Computed values

a calculation of effective masses (r2SCAN on HSE06's structure, without spin-orbit coupling) run on rutile-type calcium bromide finished: splitting between the spin-up and spin-down conduction band minima = 0.00 eV, vertical energy gap from the conduction band edge to the next band up = 0.20 eV, closest approach in energy of the top valence band to the next lower band around the VBM = 0.23 eV, minimum eigenvalue of the hole effective-mass tensor = 1.72 m_e, hole effective mass in the heaviest direction = 2.28 m_e, magnitude of the exchange splitting of the valence band edge = 0.00 eV
HSE run on Hf3PbO8 [P-4m2, tetragonal] finished: total magnetic moment per atom = 0.00 μB/atom
r2SCAN+rVV10 run on GaCsS2-mC16 finished: modulus of rigidity = 9 GPa, Young's modulus (Y) = 23 GPa
r²SCAN run on CoFe2S3 [Imm2], (051) surface (remark: perhaps lowered by a distortion) finished: surface energy per unit area = 0.59 J/m²
r²SCAN run on Pb3In4Hg2 [P-3m1, trigonal] finished: theoretical density = 9.79 g/cm³, energy relative to competing phases = 16 meV atom⁻¹, E_coh = 2.10 eV per atom, density of states at the Fermi energy = 0.41 per eV per atom
r2SCAN's bands fitted to HSE06's (with spin-orbit coupling) run on Sn3Ge [P2/c, monoclinic], temperature: 300, bands: hse06, doping: 20 finished: bandgap of the input band structure (HSE06 with spin-orbit coupling, negative if the bands overlap) = 0.27 eV
HSE run on LaAgRu4O12 [C2/m], temperature: 300 (remark: without scattering by spins) finished: κL along the highest-κL direction (BTE, HSE06, 300 K) = 4.47 W m⁻¹ K⁻¹, directionally averaged lattice thermal conductivity κL of the isotopically pure crystal at 300 K from the HSE06 phonon BTE = 3.44 W m⁻¹ K⁻¹, κ_lat (a axis, 300 K, HSE06 BTE) = 4.47 W m⁻¹ K⁻¹, HSE06-BTE κl ∥ b at 300 K = 4.11 W m⁻¹ K⁻¹, HSE06 κph(300 K) along the crystallographic c axis from the Peierls–Boltzmann equation = 1.65 W m⁻¹ K⁻¹
r²SCAN run on LaSiI [P-3m1, trigonal] finished: bulk elastic modulus = 21 GPa
r²SCAN run on Hf3AsSe2 [P-62m, hexagonal] finished: ρ(300 K) = 36.3 μΩ-cm
HSE run on AlGaHgGeAs4 [I-4, tetragonal] finished: theoretical band gap = 0.89 eV
r2SCAN with independent particles and HSE06's gap run on CdAg2GeTe2Se2 [C2, monoclinic] finished: difference in optical absorption threshold between polarizations = 0.24 eV, IPA optical dielectric constant = 9.31, maximum theoretical power conversion efficiency (PCE) of a solar absorber layer 500 nm thick = 24.6 %, optical absorption coefficient α at 589 nm = 17.54 per μm
r2SCAN0 run on Sc2Sr3Si3O12 [Ia-3d, cubic] finished: static dielectric constant ε0 = 9.6